First-principles data

We ran r²SCAN on S on N's site in wurtzite GaN (space group P63mc) (in its lowest form at each charge) (remark: not checked against measurements) and found that its relaxation volume (charge +1, Fermi level at the valence band top) is 13.0 Å³, its relaxation volume (charge +1, Fermi level at the conduction band bottom) is 18.7 Å³, its slope of the formation energy with tensile biaxial strain in the (001) plane (charge +1, Fermi level at the valence band top) is -268 meV/% and its slope of the formation energy with tensile strain under uniaxial stress along [100] (charge +1, Fermi level at the valence band top) is -90 meV/%.

When N(CH₃)₂ adlayer on Al-terminated RuAl(100) (in-plane cell area 1.07 nm²) is calculated with r2SCAN+rVV10//rev-vdW-DF2 (remark: not checked against measurements), the mean formation energy per adsorbate (6.5 per nm², against CH4(g), NH3(g) and H2(g)) is 1.92 eV.

When single Pd atom on freestanding 1H-phase WSe₂ monolayer with both Se atoms removed from each of two neighbouring columns (at its adsorption site) is calculated with r2SCAN+rVV10 (remark: this method missed its lab check), the distance from the sheet's mid-plane is 2.01 Å.

We ran CCSD(T)//ωB97X-D3(BJ) on gaseous ZrHCl3 (name: trichlorohydridozirconium) (remark: not checked against measurements) and found that its vertical ionization energy is 11.40 eV, its adiabatic ionization energy (the cation is rearranged) is 9.97 eV, its vertical electron affinity is 0.94 eV, its adiabatic electron affinity is 1.44 eV and its anion vertical detachment energy is 1.91 eV.

When the reaction 1/2 F2(g) → F(surface) on F/TiN(100) with 2.8 F atoms nm⁻² adsorbed on the originally clean surface (surface area of 0.71 nm² per cell) is calculated with RPBE//r2SCAN+rVV10 (remark: not checked against measurements), the mean reaction energy (from zero up to this coverage) is -4.09 eV and the mean reaction energy (from 1.4 per nm² up to this coverage) is -4.03 eV.

When an In atom (bonded to 5 O at 2.11 to 2.29 Å) in amorphous InGaZnO₄ with a low mass density of 5.24 g cm⁻³ (quenched sample no. 1, free of defects) is calculated with r²SCAN (remark: such values missed their lab check, which had only other elements; a learned potential made the glass), the quadrupole coupling C_Q of ¹¹⁵In is 359 MHz and the field-gradient asymmetry η is 0.29.

We ran transition-state theory on ωB97M-V//r2SCAN+rVV10 on HfI4 adsorbed on a full inhibitor layer of trimethoxy(propyl)silane (bound by Si(nPr)(OMe)3 + H* → SiC5H13O2* + CH4O; 2.8 per nm²), less one molecule per cell, on a-SiO₂ with an OH site density of 4.1 sites/nm² (A = 1.45 nm² per cell) (remark: not checked against measurements; one patch of a glass that a learned potential made; the slab has a lower form; with estimated vibrations) and found that its Arrhenius activation energy of molecular desorption (250 °C) is 1.72 eV, its log10 of the rate constant of molecular desorption in s⁻¹ (150 °C) is -2.4, its log10 of the rate constant of molecular desorption in s⁻¹ (250 °C) is 1.6 and its log10 of the rate constant of molecular desorption in s⁻¹ (350 °C) is 4.2.

We ran r2SCAN-D4/SMD//B3LYP-D4 on the aqueous cleavage of the Si-N bond of Si(OH)3-NH2 (a cluster model of silicon nitride) by NH2OH (by its O) (3 further explicit waters, etchant at 1 mol/L, associative path) (remark: this method missed its lab check) and found that its Gibbs energy of the reactant complex relative to the separated reactants (25 °C) is 10.9 kJ/mol, its Gibbs energy of the first transition state relative to the separated reactants (Si-O forms, 25 °C) is 36.3 kJ/mol, its Gibbs energy of the first intermediate relative to the separated reactants (adduct, 25 °C) is 11.6 kJ/mol, its Gibbs energy of the second intermediate relative to the separated reactants (adduct, 25 °C) is -8.2 kJ/mol, its Gibbs energy of the third transition state relative to the separated reactants (Si-N breaks, 25 °C) is 10.8 kJ/mol and its Gibbs energy of the product complex relative to the separated reactants (25 °C) is -34.5 kJ/mol.

We ran HSE06 ΔSCF on a Si atom (bonded to 3 Si at 2.36 to 2.38 Å and 1 Ge at 2.38 Å; 2.6 Å from the defect's centre; 3.2 Å into the Si0.75Ge0.25 from the interface) at interstitial H (charge -1; 3.4 Å into the Si0.75Ge0.25 from the interface) in a stack of Si₀.₇₅Ge₀.₂₅(001)/SiO₂ heterostructure with the Si₀.₇₅Ge₀.₂₅ epitaxially strained to Si (remark: atoms' shifts narrowly missed their lab check; one small model of the interface; the alloy is an ordered stand-in; the frozen core made Si's shifts 12% too large in test molecules) and found that its core-level Si 2p binding-energy shift (relative to the mean line inside the Si0.75Ge0.25 without the defect) is -0.39 eV.

When the reaction N-H* + MoF6 → N-MoF5* + HF (first ligand exchange) on β-Si3N4(0001) with 6.0 NH2 and 6.0 NH per nm² (1.50 nm² cell) is calculated with r2SCAN+rVV10 (remark: not checked against measurements), the adsorption energy before reaction (negative if bound) is -1.08 eV.

We ran HSE06 on r2SCAN geometries on an O atom (bonded to 1 In and 3 Zn; 3.53 Å from the defect) at interstitial H (charge +1; as a hydroxyl; nearest metals Zn at 2.5 Å, Zn at 2.6 Å, In at 2.8 Å, Zn at 2.8 Å and Zn at 2.9 Å) in amorphous oxide with a metal composition of In:Ga:Zn = 1:1:2 (remark: such values missed their lab check; a learned potential made the glass) and found that its quadrupole coupling C_Q of ¹⁷O is 4.30 MHz.

We ran LAK on r2SCAN geometries on a Zn atom (bonded to 5 O at 1.93 to 2.12 Å) in amorphous In-Ga-Zn oxide (In:Ga:Zn = 3:2:1) (defect-free, quenched sample 2) (remark: such values missed their lab check; a learned potential made the glass) and found that its quadrupole coupling C_Q of ⁶⁷Zn is 25.2 MHz.

We ran rev-vdW-DF2//r2SCAN+rVV10 on the reaction [C5H14NSi]* + HfCp(NMe2)3 → NMe2* + [C5H14NSi]Hf(C5H5)(NMe2)2* (HfCp(NMe2)3 = (cyclopentadienyl)tris(dimethylamido)hafnium) at a full inhibitor layer of (dimethylamino)trimethylsilane (bound by SiMe3(NMe2) → SiC5H14N* + ½ H2; 1.9 per nm²) on pristine Ru(0001) (A = 1.57 nm² per cell) (remark: not checked against measurements; from a constrained structure, not a true saddle) and found that its transition-state energy (relative to the separated reactants) is 2.70 eV and its activation barrier (from the adsorbed state) is 2.77 eV.

When the transition state in the aqueous oxidation of the Si-Si bond of Si(SiH3)3-SiH3 (a cluster model of silicon) by peracetic acid (3 further explicit waters, etchant at 1 mol/L, one-step oxidation; at this point: 2 Si-O bonds form, Si-Si breaks, O-O breaks and 3 H transfers) is calculated with ωB97M-V/SMD//B3LYP-D4, the Si-Si Wiberg bond order (bond to the leaving group) is 0.74, the intrinsic atomic orbital charge on the central Si is -0.20 e, the intrinsic atomic orbital charge on the leaving Si is 0.64 e and the Si-O Wiberg bond order (forming bond) is 0.14.

We ran r2SCAN-D4//ωB97X-D3(BJ) on the gas-phase oxidative addition Pt(CH3)2(cod) + H2O → PtH(CH3)2(cod)(OH) (cod: 1,5-cyclooctadiene) (remark: the same calculation in ωB97M-V missed its lab check on activation energies) and found that its activation enthalpy at 298 K (from separated reactants, singlet path) is 173.5 kJ/mol.

When an In atom (bonded to 4 O; to 5 O without the defect; 2.69 Å from the defect) at an O vacancy holding two H (charge +2; as one H on metal and a hydroxyl; the missing O was bonded to 1 In, 1 Ga and 1 Zn; nearest metals Ga at 2.1 Å, Zn at 2.5 Å, In at 2.7 Å, Zn at 3.3 Å and Ga at 3.5 Å) in amorphous oxide with a metal composition of In:Ga:Zn = 1:3:6 is calculated with HSE06 on r2SCAN geometries (remark: such values missed their lab check, which had only other elements; a learned potential made the glass), the quadrupole coupling C_Q of ¹¹⁵In is 672 MHz.

We ran GGA-PBEsol on H migration by the interstitial mechanism in rock-salt TaC (space group Fm-3m) (path: the lowest for long-range travel) (remark: not checked against measurements) and found that its migration barrier is 0.28 eV, its migration volume (positive if pressure raises the barrier) is -0.7 Å³, its slope of the migration barrier with tensile biaxial strain in the (001) plane is 25 meV/% and its slope of the migration barrier with tensile strain under uniaxial stress along [100] is 11 meV/%.

When a C atom (bonded to 3 H and N; one of 2 alike) of intact adsorbed 1,3-dimethylimidazol-2-ylidene on bare Cu(111) surface (adsorbed at an areal density of 1.14/nm²) is calculated with r2SCAN on r2SCAN+rVV10 geometries, the Bader charge of C (ground state) is 0.30 e.

We ran r²SCAN on missing O atom near the interface of amorphous Al₂O₃ with amorphous In₃GaZn₂O₈ (2.2 Å into the amorphous Al2O3 from interface 1, total charge +1, reaction: H in the O vacancy → the vacancy + H on a nearby anion) (remark: one path at one site in one model; an end point may not be fully relaxed; more than one step, with one saddle converged; the products have a lower arrangement; not checked against measurements) and found that its reverse barrier is 2.22 eV.

We ran r2SCAN+rVV10 on a cluster of 4 Cu atoms on a MoTe₂ monolayer (before reaction with the surface) (remark: this method missed its lab check) and found that its energy of the heaped or upright form less the flat-lying form is 0.03 eV.

We ran r²SCAN on a Ga atom (bonded to 4 O; 3.81 Å from the defect) at interstitial H (charge -1; as H on metal; nearest metals Zn at 1.7 Å, Ga at 1.7 Å, Zn at 3.1 Å, Ga at 3.2 Å and Zn at 3.2 Å) in amorphous ternary oxide containing gallium and zinc in a mole ratio of 5 to 1 (remark: not checked against measurements; a learned potential made the glass; usually not the lowest form at this charge; includes a lasting rearrangement of the glass; without the cell's charged background, about 0.2 eV higher per unit of positive charge; with the core hole its sign may differ) and found that its initial-state Ga 1s binding-energy shift (relative to its element's mean in the defect-free film) is 0.14 eV and its initial-state Ga 1s binding-energy shift (relative to the same atom without the defect) is -0.01 eV.

When H on O's site in ZrSiO4 (space group I41/amd) is calculated with DD-RSH-CAM (remark: the carriers may be the host's own; this method missed its lab check on levels), the emission width at 300 K (hole capture at charge 0) is 0.74 eV.

We ran r²SCAN on a Zn atom (neighbours O at 1.92, 1.98, 1.98 and 2.02 Å; nearest metal Zn at 3.06 Å; 4.19 Å from the defect) at interstitial H (charge 0; as H on metal; nearest metals Zn at 1.7 Å, In at 2.1 Å, In at 2.4 Å, In at 3.0 Å and In at 3.3 Å) in amorphous ternary oxide containing indium and zinc in a mole ratio of 1 to 1 (remark: a learned potential made the glass; the structure isn't a minimum in HSE06; this form is never the stable one in HSE06) and found that its net s spin on the atom (in its PAW sphere) is -0.002 electrons, its net p spin on the atom (in its PAW sphere) is 0.000 electrons and its net d spin on the atom (in its PAW sphere) is 0.013 electrons.

We ran r2SCAN ΔSCF on r2SCAN+rVV10 geometries on a C atom (in C4H13N2Si; bonded to 3 H and N; one of 4 alike) of the adsorbed product of the step O-H* + SiH(NMe2)3 → O-SiH(NMe2)2* + HNMe2 on hydroxylated α-Al₂O₃(0001) surface with 15.3 bridging OH groups per nm² (adsorbed at an areal density of 0.73/nm²) (remark: its lab check passed, but had no case like this; the product may have lower forms) and found that its core-level C 1s binding energy (from the vacuum level of the adsorbate-free surface, calibrated to one measured line) is 290.30 eV.